First-principles data

the aqueous oxidation of the Ge-Si bond of GeH2(OH)-SiH3 (a cluster model of SiGe) by H2O2 with HF (3 further explicit waters, etchant at 1 mol/L, its parts already together, multistep oxidation) was studied in ωB97M-V/SMD//B3LYP-D4 (remark: this method missed its lab check; no saddle was found, so a constrained structure stands in for it), where its G_rel of the 1st TS (forming Si–F bond, 25 °C, zero at separated reactants) equals 77.2 kJ/mol.
A complex of a Sc dopant on an Al site and a Ti dopant on an Al site (ScAl–TiAl) in AlN (aluminum nitride) (charge -1, spin 1, about Cs symmetry, nucleus: Sc with 4 N at 2.05 to 2.09 Å, part of the defect, 2.85 Å from the atom with the most spin) was studied in PBEsol on HSE06 geometries (remark: transition-metal guests' couplings missed their lab check; the orbital term is left out, and may be large), where its isotropic ⁴⁵Sc hyperfine coupling constant A_iso equals -6.50 MHz and its axial anisotropic part b of the scandium-45 hyperfine tensor (A∥ = a + 2b) equals 4.54 MHz.
the reaction MoCp2Cl2(g) + 4 Zn(C2H5)2(g) → Mo(s) + 2 Zn(C2H5)Cl(g) + 2 Zn(g) + 2 CpH(g) + 6 C2H4(g) + 2 H2(g) was studied in r2SCAN+rVV10//rev-vdW-DF2 (remark: this method missed its lab check, putting depositions too far uphill), where its ΔE_elec of reaction equals 6.60 eV, its Gibbs reaction energy at 200 °C, all gases at 1 bar each equals -0.07 eV, its Gibbs reaction energy at 300 °C, all gases at 1 bar each equals -1.29 eV and its Gibbs reaction energy at 400 °C, all gases at 1 bar each equals -2.50 eV.
HCl adsorbed on the Ru(0001) surface precovered with 5.9 × 10^14 Cl atoms/cm² (slab cell with a surface area of 1.02 nm²) was studied in rev-vdW-DF2 (remark: this method missed its lab check on clean surfaces), where its adsorption energy, with more negative values meaning stronger binding equals -0.55 eV.
Within rev-vdW-DF2//r2SCAN+rVV10, the etch step (*O)Si(CH3)3 + HF(g) + H2O(g) → (*O)SiF(CH3)2 + CH4(g) + H2O(g) (HF replacing CH3, with H2O as the proton's relay) on α-cristobalite SiO2(101) with 2.4 OSiMe3 and 2.4 OH per nm² (1.63 nm² cell) (remark: not checked against measurements) is found to have a co-adsorption energy of both molecules before reaction (negative if bound) of -1.39 eV, a reaction energy from the separated reactants to the separated products of -1.89 eV, a final-state energy before desorption, relative to the separated reactants of -2.25 eV and a total desorption energy of both gaseous products of 0.36 eV.
the reaction Co(acac)3* → Co(acac)2* + acac* on Co/Si-terminated CoSi(100) precovered with 5.1 Cl per nm² (1.56 nm² cell, acac: acetylacetonate) was studied in harmonic transition-state theory on RPBE//rev-vdW-DF2 (remark: only an estimate, as no saddle converged; may be too fast, as any rise to the separated fragments isn't counted), where its log₁₀ of the reaction probability per gas-surface collision at 300 °C, without blocking by the layer equals -48.8.
Within r2SCAN, phosphorus substituting for scandium at the coincidence interface of Al3Sc(111) with Si-terminated zinc-blende (3C) SiC(111) (area per solute 1.16 nm², supercell with 4:13 surface cells, rotation angle 13.9°, in-plane strains in SiC of 4.1% and 4.1%) (remark: not checked against measurements; an idealized interface, with no sites tried inside the SiC) is found to have a minimum segregation energy over all sites, relative to a substitutional site in bulk Al3Sc (negative if bound) of -2.11 eV.
Within LAK on r2SCAN geometries, a Zn atom (bonded to 3 O; to 4 O without the defect; 1.45 Å from the defect) at an O vacancy (charge 0; the missing O was bonded to 4 Zn; nearest metals Zn at 1.4 Å, Zn at 1.4 Å, Zn at 1.7 Å, Zn at 3.1 Å and Zn at 3.4 Å) in amorphous Ga-Zn oxide (Ga:Zn = 1:2) (remark: such values missed their lab check; a learned potential made the glass) is found to have a ⁶⁷Zn quadrupole coupling constant (C_Q) of 15.3 MHz.
Within LC-ωPBE + transition-state theory with a kT/h prefactor, a Si dangling bond (backed by two Si and one Ge, a centre of the Pb family) near the interface of SiO2/Si0.5Ge0.5(001) interface with the Si0.5Ge0.5 strained to Si (0.9 Å into the Si0.5Ge0.5 from interface 1, total charge 0, reaction: Si• + NH3 → Si-NH2 + H) (remark: one path at one site in one model; the bonds that change differ from those named; the released atom ends up bonded, not free; may include a change elsewhere in the stack; the products have a lower arrangement; not checked against measurements) is found to have a common logarithm of the zero-point-corrected back-reaction rate in s⁻¹ at 125 °C of 3.2 and a common logarithm of the zero-point-corrected back-reaction rate in s⁻¹ at 400 °C of 7.4.
Within r2SCAN on HSE06 geometries, a complex of a Cl dopant on an O site and a Hf dopant on a Zr site (ClO–HfZr) in monoclinic zirconia (P21/c, monoclinic) (charge 0, spin 1/2, on the O site with 3 Zr at a mean 2.09 Å, about C1 symmetry, nucleus: O with 4 Zr at 2.10 to 2.30 Å, 2.1 Å from the atom with the most spin) (remark: in a test radical the isotropic part was over 25% off the all-electron value) is found to have an a_iso(¹⁷O) of -2.75 MHz and an anisotropic part b of the ¹⁷O hyperfine interaction (A∥ = a_iso + 2b) of -6.22 MHz.
The etch step (*Si)2SiI2 + HI(g) → (*Si)SiI3 + *SiH (HI breaking the Si-Si back bond; once the site has reacted with 1 HI) on Si(111) with a monolayer of H (one on each outermost Si atom) (A_cell = 1.15 nm²) was studied in r2SCAN+rVV10 (remark: not checked against measurements; other bonds change too), where its energy of the product state with respect to the non-interacting reactants equals 1.34 eV.
The recoil ejection of MoO4 from the surface of monolayer of MoS2, then modified (S replaced by 2 O: 11.5 per nm²) (MoO4 with its shared ligands kicked outward normal to the surface, its Mo bonded to 2 surface O atoms and its O atoms making 3 bonds to surface Mo, Mo 1.85 Å under the uppermost atom, 1.40 nm², 0 K) was studied in PBEsol on r2SCAN geometries (remark: not checked against measurements), where its energy required to fully detach neutral MoO4 without re-optimisation of either fragment equals 16.28 eV.